{"compound": "Ca2RuSbO6", "space_group": "P21/c", "system": "at 600 K", "method": "r2SCAN meta-GGA", "lattice thermal conductivity (k_L) [W/mK]": 3.4, "κ_L (isotopically pure) [W/mK]": 3.4, "lattice thermal conductivity at a crystallite size of 100 nm [W/mK]": 2.9, "lattice thermal diffusivity [mm²/s]": 1.0, "heat capacity at constant volume (C_v) [MJ/(m³ K)]": 3.28, "heat-capacity-weighted anharmonic linewidth (% of frequency)": 4.2}
{"compound": "monoclinic La2O2(O2)", "space_group": "C2/m", "system": "at a temperature of 300 K", "method": "r2SCAN meta-GGA", "κ_lat (a axis) [W/mK]": 7.3, "κ_ph ∥ b [W/mK]": 7.4, "c-axis phonon thermal conductivity k_ph [W/mK]": 6.0}
{"compound": "rhombohedral Sm4Ge3S12", "space_group": "R3c", "system": "at a temperature of 300 K", "method": "r2SCAN meta-GGA", "lattice thermal conductivity (k_L) [W/mK]": 0.53, "κ_L (isotopically pure) [W/mK]": 0.53, "lattice thermal conductivity at a crystallite size of 100 nm [W/mK]": 0.50, "lattice thermal diffusivity [mm²/s]": 0.32, "heat capacity at constant volume (C_v) [MJ/(m³ K)]": 1.67, "heat-capacity-weighted anharmonic linewidth (% of frequency)": 4.0}
{"compound": "cubic Li2MgSi", "space_group": "P-43m", "system": "at a temperature of 300 K", "method": "r2SCAN meta-GGA", "lattice thermal conductivity (k_L) [W/mK]": 3.5, "κ_L (isotopically pure) [W/mK]": 3.5, "lattice thermal conductivity at a crystallite size of 100 nm [W/mK]": 3.0, "lattice thermal diffusivity [mm²/s]": 1.6, "heat capacity at constant volume (C_v) [MJ/(m³ K)]": 2.25, "heat-capacity-weighted anharmonic linewidth (% of frequency)": 4.2}
{"compound": "BaMnSbF", "space_group": "P4/nmm", "system": "at 300 K", "method": "r2SCAN+rVV10", "κ_lat (a axis) [W/mK]": 6.4, "κ_ph ∥ b [W/mK]": 6.4, "c-axis phonon thermal conductivity k_ph [W/mK]": 4.8}
{"compound": "ZnCN2", "space_group": "R-3m", "system": "at 300 K", "method": "r2SCAN meta-GGA", "lattice thermal conductivity (k_L) [W/mK]": 5.0, "κ_L (isotopically pure) [W/mK]": 5.1, "lattice thermal conductivity at a crystallite size of 100 nm [W/mK]": 3.9, "lattice thermal diffusivity [mm²/s]": 1.9, "heat capacity at constant volume (C_v) [MJ/(m³ K)]": 2.66, "heat-capacity-weighted anharmonic linewidth (% of frequency)": 6.7}
{"compound": "FeB-type titanium monosilicide", "space_group": "Pnma", "system": "at a temperature of 600 K", "method": "r2SCAN meta-GGA", "remark": "metallic, and in good metals electrons carry most of the heat; by r2SCAN, their part is 35 W/(m K) at 300 K; the lattice part leaves out scattering by electrons, so may be too high", "lattice thermal conductivity (k_L) [W/mK]": 13, "κ_L (isotopically pure) [W/mK]": 14, "lattice thermal conductivity at a crystallite size of 100 nm [W/mK]": 9.8, "lattice thermal diffusivity [mm²/s]": 5.0, "heat capacity at constant volume (C_v) [MJ/(m³ K)]": 2.68, "heat-capacity-weighted anharmonic linewidth (% of frequency)": 0.84}
{"compound": "tetragonal YZnSbO", "space_group": "P4/nmm", "system": "at a temperature of 300 K", "method": "r2SCAN meta-GGA", "lattice thermal conductivity (k_L) [W/mK]": 2.7, "κ_L (isotopically pure) [W/mK]": 2.7, "lattice thermal conductivity at a crystallite size of 100 nm [W/mK]": 2.1, "lattice thermal diffusivity [mm²/s]": 1.4, "heat capacity at constant volume (C_v) [MJ/(m³ K)]": 1.93, "heat-capacity-weighted anharmonic linewidth (% of frequency)": 3.4}